Calculated properties

| compound | functional | remark | activation barrier of the forward step, referenced to the local minimum just before the saddle point [eV] | reverse barrier from the local minimum just after the transition state [eV] |
|---|---|---|---|---|
| the reaction Al(CH3)(Cp)* → Al(Cp)* + CH3* on Ni2Al3(10-11) | non-spin-polarized r²SCAN+rVV10//rev-vdW-DF2 | the same calculation in rev-vdW-DF2 missed its lab check; these minima needn't be the lowest | 0.217 | 0.056 |